{"compound": "ZnSnO3", "space_group": "R32", "system": "neutral Zn vacancy, 40-atom cell", "method": "r2SCAN", "mean outward shift of the defect site's first shell of neighbours [Å]": 0.138, "largest shift of a host atom [Å]": 0.232}
{"compound": "GaInAs2", "space_group": "P3m1", "system": "point defect Ga_As[0] (next to 4 In), 32-atom simulation cell", "method": "PBEsol", "mean outward shift of the defect site's first shell of neighbours [Å]": -0.015, "largest shift of a host atom [Å]": 0.094}
{"compound": "ZnBe3O4", "space_group": "I-42m", "system": "point defect Zn_Be[0] (site 2 of 2), biaxially strained by +0.5% in the (001) plane, cell of 32 atoms", "method": "PBEsol", "mean outward shift of the defect site's first shell of neighbours [Å]": 0.220, "largest shift of a host atom [Å]": 0.223}
{"compound": "ZnSiN2", "space_group": "P3m1", "system": "neutral Zn vacancy, 36-atom cell", "method": "PBE", "mean outward shift of the defect site's first shell of neighbours [Å]": 0.005, "largest shift of a host atom [Å]": 0.089}
{"compound": "AlTi", "space_group": "P-6m2", "system": "point defect V_Al[0], 36-atom simulation cell", "method": "r2SCAN", "mean outward shift of the defect site's first shell of neighbours [Å]": 0.023, "largest shift of a host atom [Å]": 0.032}
{"compound": "CrAgCs2Cl6", "space_group": "P-3m1", "system": "point defect V_Cl[0], 30-atom simulation cell", "method": "PBE", "mean outward shift of the defect site's first shell of neighbours [Å]": 0.045, "largest shift of a host atom [Å]": 0.378}
{"compound": "Zr2Hf2N3", "space_group": "R3m", "system": "point defect V_N[0] (next to 6 Zr), 28-atom simulation cell", "method": "PBE", "mean outward shift of the defect site's first shell of neighbours [Å]": 0.042, "largest shift of a host atom [Å]": 0.058}
{"compound": "PbCsBr3", "space_group": "I4/mcm", "system": "point defect Br_Pb[0], 30-atom simulation cell", "method": "PBE", "mean outward shift of the defect site's first shell of neighbours [Å]": 0.005, "largest shift of a host atom [Å]": 0.838}
{"compound": "ZnCdMg2Te4", "space_group": "P3m1", "system": "point defect V_Te[0] (next to 4 Mg), 32-atom simulation cell", "method": "PBEsol", "mean outward shift of the defect site's first shell of neighbours [Å]": -0.346, "largest shift of a host atom [Å]": 0.528}
{"compound": "MoTaS2Se2", "space_group": "P-6m2", "system": "point defect V_S[0], 24-atom simulation cell", "method": "PBE+D3(BJ)", "mean outward shift of the defect site's first shell of neighbours [Å]": 0.162, "largest shift of a host atom [Å]": 0.378}
{"compound": "CdZnAl4O8", "space_group": "F-43m", "system": "neutral O vacancy (next to 3 Al and 1 Cd), 28-atom cell", "method": "PBE", "mean outward shift of the defect site's first shell of neighbours [Å]": -0.109, "largest shift of a host atom [Å]": 0.623}
{"compound": "GaAlO3", "space_group": "P-1", "system": "point defect V_O[0] (4-fold site), 30-atom simulation cell", "method": "PBE", "mean outward shift of the defect site's first shell of neighbours [Å]": -0.125, "largest shift of a host atom [Å]": 0.764}
{"compound": "Mo2TiWTe8", "space_group": "Cm", "system": "point defect V_Te[0] (site 3 of 4), 24-atom simulation cell", "method": "rVV10", "mean outward shift of the defect site's first shell of neighbours [Å]": -0.056, "largest shift of a host atom [Å]": 0.077}
{"compound": "In3P2As", "space_group": "I-4m2", "system": "point defect As_In[0] (next to 4 P), 30-atom simulation cell", "method": "PBE", "mean outward shift of the defect site's first shell of neighbours [Å]": -0.029, "largest shift of a host atom [Å]": 0.029}
{"compound": "Al9Nb3Ti4", "space_group": "P4/mmm", "system": "point defect V_Al[0] (next to 8 Al and 4 Ti), 32-atom simulation cell", "method": "PBEsol", "mean outward shift of the defect site's first shell of neighbours [Å]": -0.004, "largest shift of a host atom [Å]": 0.060}
{"compound": "Ga5AlAs6", "space_group": "P3m1", "system": "neutral As vacancy (site 3 of 6), 48-atom cell", "method": "PBEsol", "mean outward shift of the defect site's first shell of neighbours [Å]": -0.219, "largest shift of a host atom [Å]": 0.649}